Calculated properties

Compound  Symmetry  System  Theory  Remark  Result
A-La₂O₃  -  complex of nitrogen on the oxygen site and an interstitial hydrogen atom (N_O–Hᵢ), charge +1, spin 1/2, on the O site with 6 La at a mean 2.73 Å, about C1 symmetry, nucleus: La with 6 O at 2.28 to 2.69 Å, 1 H at 2.52 Å and 1 N at 2.91 Å, 2.91 Å from the atom with the most spin  r2SCAN on HSE06 geometries  this charge is never the stable one  spin density integrated over the atom's Voronoi cell 0.005 electrons
Si2N2O  Cmc21  Al on Si's site next to P on Si's site, charge -1, spin 1/2, about C1 symmetry, nucleus: P with 1 O at 1.61 Å and 3 N at 1.71 to 1.89 Å, part of the defect and with the most spin  PBEsol on HSE06 geometries  this charge is never the stable one  spin density integrated over the atom's Voronoi cell 0.412 electrons
monoclinic ZrO2  P21/c  Mg on Zr's site next to Ta on Zr's site, charge -2, spin 1/2, about C1 symmetry, nucleus: Ta with 7 O at 2.00 to 2.25 Å, part of the defect and with the most spin  DD-PBE0 on HSE06 geometries  -  spin density integrated over the atom's Voronoi cell 0.622 electrons
4H-SiC  P6₃mc  complex of antisite silicon on the carbon sublattice and an interstitial oxygen atom (Si_C–Oᵢ), 4H polytype, charge -1, spin 1/2, on the hexagonal site of C, about Cs symmetry, nucleus: Si with 1 O at 1.82 Å and 4 Si at 2.15 to 2.24 Å, part of the defect and with the most spin  DFT-HSE06  this charge is never the stable one  spin density integrated over the atom's Voronoi cell 0.208 electrons; s contribution to the site's PAW-sphere spin magnetisation 0.009 electrons; p-projected spin magnetization within the atom's PAW sphere 0.050 electrons; atomic d spin population ρd (PAW sphere) 0.043 electrons
Si  -  complex of substitutional gold and substitutional bismuth (AuSi–BiSi), charge +1, spin 3/2, about C3v symmetry, nucleus: Si with 4 Si at 2.34 to 2.36 Å, 3.91 Å from the atom with the most spin, mean of 6 alike  r2SCAN on HSE06 geometries  the ground state is unsure  spin density integrated over the atom's Voronoi cell 0.037 electrons
ordered Hf₀.₅Zr₀.₅O₂  Pc  complex of tungsten on the hafnium site and an interstitial hydrogen atom (W_Hf–Hᵢ), polar orthorhombic phase, Hf and Zr in alternate (001) planes, charge +1, spin 1, about C1 symmetry, nucleus: W with 7 O at 2.03 to 2.21 Å and 1 H at 2.41 Å, part of the defect and with the most spin  DFT-HSE06  -  spin density integrated over the atom's Voronoi cell 1.521 electrons; s contribution to the site's PAW-sphere spin magnetisation 0.069 electrons; p-projected spin magnetization within the atom's PAW sphere 0.006 electrons; atomic d spin population ρd (PAW sphere) 1.454 electrons; f component of the site's PAW-sphere spin magnetisation 0.001 electrons
ferroelectric orthorhombic HfO₂  -  complex of fluorine on the oxygen site and lanthanum on the hafnium site (FO–LaHf), charge -1, spin 1/2, on the O site with 3 Hf at a mean 2.10 Å, about C1 symmetry, nucleus: La with 7 O at 2.20 to 2.77 Å and 1 F at 2.47 Å, part of the defect, 3.82 Å from the atom with the most spin  r2SCAN on HSE06 geometries  this charge is never the stable one; the electron may be partly the host's own  spin density integrated over the atom's Voronoi cell 0.004 electrons
alpha-Al₂O₃  -  complex of lanthanum on the aluminum site and zinc on the aluminum site (LaAl–ZnAl), charge 0, spin 1/2, about C1 symmetry, nucleus: Al with 6 O at 1.85 to 1.98 Å, 1.85 Å from the atom with the most spin  DFT-HSE06  -  spin density integrated over the atom's Voronoi cell -0.006 electrons; s contribution to the site's PAW-sphere spin magnetisation -0.002 electrons; p-projected spin magnetization within the atom's PAW sphere -0.003 electrons; atomic d spin population ρd (PAW sphere) -0.001 electrons
rutile SnO₂  P4₂/mnm  complex of aluminum on the tin site and zinc on the tin site (AlSn–ZnSn), charge -2, spin 1/2, about Cs symmetry, nucleus: Sn with 6 O at 1.99 to 2.12 Å, 3.67 Å from the atom with the most spin  DFT-HSE06  -  spin density integrated over the atom's Voronoi cell 0.000 electrons
InP  -  complex of selenium on the phosphorus site and a phosphorus vacancy defect (SeP–VP), charge +1, spin 1/2, about C1 symmetry, nucleus: P with 4 In at 2.55 to 2.56 Å, 2.55 Å from the atom with the most spin  DD-PBE0 on HSE06 geometries  this charge is never the stable one  spin density integrated over the atom's Voronoi cell 0.071 electrons
cubic Y2O3  Ia-3  F on O's site next to Hf on Y's site, charge -1, spin 1/2, on the Y site with 6 O at a mean 2.28 Å, about C1 symmetry, nucleus: Y with 6 O at 2.24 to 2.39 Å, 3.77 Å from the atom with the most spin  PBEsol on HSE06 geometries  -  spin density integrated over the atom's Voronoi cell 0.139 electrons
beta-Si₃N₄  P6₃/m  mercury on the silicon site (HgSi), charge -3, spin 1/2, about Cs symmetry, nucleus: Hg with 3 N at 2.21 to 2.42 Å, part of the defect and with the most spin  DFT-HSE06  this charge is never the stable one  spin density integrated over the atom's Voronoi cell 0.457 electrons; s contribution to the site's PAW-sphere spin magnetisation 0.262 electrons; p-projected spin magnetization within the atom's PAW sphere 0.064 electrons; atomic d spin population ρd (PAW sphere) 0.002 electrons